Computed values

Compound	Symmetry	Method	Result
AlLu2NY	#123	r2SCAN meta-GGA	density ρ 7.812 g/cm^3; average nearest-neighbor distance 2.521 Å; mean Y–neighbor distance (2 nearest neighbors) 2.372 Å; mean Lu–neighbor distance (2 nearest neighbors) 2.318 Å
BeAg2SnTe2S2	C2	HSE06 hybrid DFT	density ρ 5.382 g/cm^3; average nearest-neighbor distance 2.377 Å; lattice constant a 8.606 Å; b lattice parameter 11.06 Å; unit cell dimension c 5.886 Å; conventional-cell β 133.1 °
CsKS2	P-62m	r2SCAN meta-GGA	density ρ 2.737 g/cm^3; average nearest-neighbor distance 2.723 Å; lattice constant a 8.761 Å; unit cell dimension c 6.465 Å; mean K–neighbor distance (6 nearest neighbors) 3.299 Å; mean Cs–neighbor distance (6 nearest neighbors) 3.490 Å
As2Cs2CuNi	#1	r2SCAN meta-GGA	density ρ 4.832 g/cm^3; average nearest-neighbor distance 2.710 Å; mean Cu–neighbor distance (5 nearest neighbors) 2.392 Å; mean Ni–neighbor distance (5 nearest neighbors) 2.379 Å